a-In–Ga–Zn–O with cation ratio In:Ga:Zn = 5:1:3, In atom (bonded to 5 O; 2.94 Å from the defect) at interstitial H (charge +1; as a hydroxyl; nearest metals In at 2.5 Å, In at 2.7 Å, Zn at 2.8 Å, In at 2.9 Å and In at 3.0 Å) | DFT (r2SCAN) (remark: not checked against measurements; a learned potential made the glass; without the cell's charged background, about 0.2 eV higher per unit of positive charge; with the core hole its sign may differ) | In 1s binding energy shift without final-state effects, relative to the In average in the defect-free film -0.15 eV | initial-state chemical shift of the In 1s XPS binding energy from the same atom's defect-free value 0.04 eV
gaseous SF4, name: sulfur tetrafluoride | r2SCAN-D4//ωB97X-D3(BJ) (remark: not checked against measurements) | vertical ionisation energy (VIE) 12.35 eV | vertical detachment energy of the anion 3.89 eV
HfO2(-111) (monoclinic, clean surface), band of the skeletal bend at Hf bonded to three Cl and two O (mixed with the antisymmetric Hf-O stretch of O bonded to three Hf; skeletal bend at Hf bonded to Cl and six O; the higher in wavenumber of 2 such; one mode per cell) at the reacting site after the step HfCl4 → HfCl3* + Cl*, cell area 1.3 nm² | DFT-PBEsol (remark: such values missed their lab check in r2SCAN+rVV10; the product may have lower forms; less sure, as it couples to atoms that were held) | vibrational frequency in the harmonic approximation 528 cm-1
C at the Mo(001)/TiN(001) coincidence interface, 1 solute per 0.79 nm², 8:9 surface unit cell match, twist angle 45°, TiN strain -0.7% and -0.7% | DFT (r2SCAN) (remark: this method missed its lab check; an idealized interface, with no sites tried inside the TiN) | Rice-Wang change in cleavage work per impurity atom (negative when embrittling), impurity left on the TiN side of the cleaved interface 2.89 eV | change in work of separation per unit area, solute on the TiN fracture surface 0.58 J/m2